CsCdIBr2 (space group P21/m) was studied in r²SCAN+rVV10, where its energy above the convex hull equals 53 meV atom⁻¹, its cohesive energy of the solid equals 2.64 eV atom⁻¹, its D_calc equals 4.58 g/cm3 and its spin-orbit-corrected formation energy per atom equals -1.326 eV atom⁻¹.